Computed values

| Crystal | Symmetry | Case | Theory | Remark | Result |
|---|---|---|---|---|---|
| Na2SnMg2Te4 | C2/m, monoclinic | - | r2SCAN | - | mh* (harmonic average over directions) 0.429 m_0 |
| CaLaZnTaO6 | Cm, monoclinic | - | PBEsol+U | doubtful | mh* (harmonic average over directions) 0.878 m_0 |
| Cs2NaTaTe3Se | Cm, monoclinic | - | r2SCAN | - | mh* (harmonic average over directions) 0.882 m_0; largest normal-mode wavenumber at the simulation cell's Brillouin-zone center 275.6 cm-1; energy of mixing ΔE_mix (reference states: Cs2NaTaSe4 and Cs2NaTaTe4, both in space group I-42m) -0.650 meV/atom |
| In2ZrF6 | P-3m1, trigonal | - | rVV10 | - | mh* (harmonic average over directions) 2.143 m_0; GH 8.38 GPa; aggregate Young's modulus Y (VRH) 22.20 GPa; elastic tensor component C11 31.50 GPa; elastic tensor component C12 24.04 GPa |
| Fr2RbBiH6 | Fm-3m, cubic | - | r2SCAN | - | mh* (harmonic average over directions) 1.149 m_0; largest normal-mode wavenumber at the simulation cell's Brillouin-zone center 1221 cm-1 |
| Na2BaSnBr6 | R3, rhombohedral | - | PBEsol | doubtful | mh* (harmonic average over directions) 2.522 m_0 |
| CaMgSe2 | P4/mmm | - | r2SCAN | - | mh* (harmonic average over directions) 0.383 m_0; total energy with respect to the R-3m structure 47.22 meV/atom |
| ordered Ga0.25Al0.75P0.75Sb0.25 | Amm2, orthorhombic | - | r2SCAN | - | mh* (harmonic average over directions) 0.275 m_0; largest normal-mode wavenumber at the simulation cell's Brillouin-zone center 432.0 cm-1 |
| PtSBr2 | P21/m, monoclinic | - | LDA | - | mh* (harmonic average over directions) 1.226 m_0 |
| SnHfSi2O8 | P2/m | - | PBEsol | - | mh* (harmonic average over directions) 1.515 m_0; GH 132.3 GPa; aggregate Young's modulus Y (VRH) 336.9 GPa; Poisson's ratio νH in the Hill approximation 0.273; longitudinal wave velocity of the polycrystalline aggregate 7.994 km s⁻¹ |
| RbCsIn2Se4 | P-6m2 | - | LDA | - | mh* (harmonic average over directions) 0.621 m_0 |
| ordered Ba0.5Ca0.5O | P63/mmc, hexagonal | - | WC | - | mh* (harmonic average over directions) 0.808 m_0 |
| ordered Sc0.8Al0.2N | I4/m, tetragonal | - | PBEsol | doubtful: the gap is so narrow that the bands may be inverted | mh* (harmonic average over directions) 0.378 m_0 |
| Ca4TeO3 | Pm-3m, cubic | - | SOGGA | - | mh* (harmonic average over directions) 0.439 m_0; GH 47.36 GPa; aggregate Young's modulus Y (VRH) 115.3 GPa; largest normal-mode wavenumber at the simulation cell's Brillouin-zone center 419.6 cm-1; Poisson's ratio νH in the Hill approximation 0.217; longitudinal wave velocity of the polycrystalline aggregate 6.002 km s⁻¹ |
| LiBeP | P4/nmm, tetragonal | uniaxial strain ∥ [001]: +1.5%, transverse dimensions constant | mBJ | - | mh* (harmonic average over directions) 0.411 m_0 |
| CsKYInCl6 | R3, rhombohedral | - | LDA | doubtful | mh* (harmonic average over directions) 1.054 m_0 |
| BaPbHf2O6 | Imm2, orthorhombic | - | r2SCAN | - | mh* (harmonic average over directions) 1.194 m_0 |
| Al3GaSe8 | P1 | - | HSE06+D3(BJ) | - | mh* (harmonic average over directions) 1.603 m_0; GH 15.90 GPa; aggregate Young's modulus Y (VRH) 39.58 GPa; largest normal-mode wavenumber at the simulation cell's Brillouin-zone center 462.1 cm-1; energy of mixing ΔE_mix (reference states: GaSe2 and AlSe2, both in space group P-1) 0.871 meV/atom; Poisson's ratio νH in the Hill approximation 0.245 |
| Cd2MnI6 | P-31m, trigonal | - | LDA | doubtful | mh* (harmonic average over directions) 0.791 m_0 |
| Cs2Rb3LiF6 | C2, monoclinic | - | PBEsol | doubtful | mh* (harmonic average over directions) 3.251 m_0 |
| SbAsO4 | I41/a | - | BEEF-vdW | - | mh* (harmonic average over directions) 1.089 m_0 |
| CaZn2SO6 | R-3, rhombohedral | - | PBEsol | doubtful | mh* (harmonic average over directions) 3.183 m_0 |
| Cs4Au2PAs | Amm2 | - | MS1 | - | mh* (harmonic average over directions) 0.927 m_0 |
| ordered Cd0.4Hg0.4Zn0.2Te | Imm2, orthorhombic | - | LDA | - | mh* (harmonic average over directions) 0.078 m_0 |
| Cs2TeCl4Br2 | I4/mmm, tetragonal | - | r2SCAN | - | mh* (harmonic average over directions) 1.498 m_0 |
| Na3AuO | Pm-3m, cubic | - | WC | - | mh* (harmonic average over directions) 0.578 m_0 |
| La2Zn2AsSbO2 | P4mm, tetragonal | - | GAM | - | mh* (harmonic average over directions) 0.310 m_0; GH 27.08 GPa; aggregate Young's modulus Y (VRH) 69.13 GPa; elastic tensor component C11 124.7 GPa; elastic tensor component C12 23.49 GPa |
| CsRb2AsF6 | R3, rhombohedral | - | mBEEF | doubtful | mh* (harmonic average over directions) 2.649 m_0 |
| InPS3 | Immm | - | r2SCAN+SOC | doubtful | mh* (harmonic average over directions) 0.882 m_0 |
| AlSnTe3 | P-31m, trigonal | - | optPBE-vdW | - | mh* (harmonic average over directions) 0.550 m_0; GH 7.80 GPa; aggregate Young's modulus Y (VRH) 20.92 GPa; elastic tensor component C11 71.30 GPa; elastic tensor component C12 25.21 GPa |
| B2Al2NP3 | C2 | - | vdW-DF3-opt2 | doubtful: the gap is so narrow that the bands may be inverted | mh* (harmonic average over directions) 0.285 m_0 |
| Pb3CdSe3Te | R3m, rhombohedral | - | optB88-vdW | - | mh* (harmonic average over directions) 0.316 m_0; GH 18.73 GPa; aggregate Young's modulus Y (VRH) 49.50 GPa; elastic tensor component C11 67.46 GPa; elastic tensor component C12 37.10 GPa |